amorphous InGaZnO4, O atom (neighbours Ga at 1.91 Å (which has 4 O), In at 2.21 Å (4 O), In at 2.33 Å (6 O), In at 2.42 Å (6 O); 1.95 Å from the defect) at an O vacancy (charge +2; the missing O was bonded to 3 In and 1 Zn; nearest metals In at 2.2 Å, Zn at 2.3 Å, In at 2.4 Å, In at 2.6 Å and Ga at 3.1 Å); r²SCAN (remark: not checked against measurements; a learned potential made the glass; without the cell's charged background, about 0.2 eV higher per unit of positive charge; with the core hole its sign may differ); O 1s binding energy shift in the initial-state approximation, relative to the O mean in the pristine film: 1.05 eV; initial-state O 1s core-level binding energy shift relative to the same atom in the defect-free structure: 1.21 eV